First-principles data

crystal & space group & functional & result \\
\hline
Na2CeVO4 & P2/m & r2SCAN+U & hole effective mass at 14° from [10−1] 8.5 m₀; hole effective mass along the b axis 14 m₀; hole effective mass at 11° from [101] 19 m₀ \\
SrCd$_2$UO$_6$ & No. 146 & DFT-r2SCAN & hole eff. mass (ab plane) 5.5 m₀; c-axis hole mass m$_h$,c 7.8 m₀ \\
RbAuI6 & P-1 & r2SCAN+rVV10 & hole effective mass m$_h$* at 18° from the b* axis 0.77 m₀; hole effective mass at 24° from [1−11] 1.4 m₀; hole effective mass at 12° from [10−1] 3.7 m₀ \\
LiBaMg$_2$AlSi$_3$O$_{10}$F$_2$ & No. 1 & DFT-r2SCAN & m$_h$* (2° from a) 12 m₀; hole effective mass m$_h$* at 10° from the b* axis 16 m₀ \\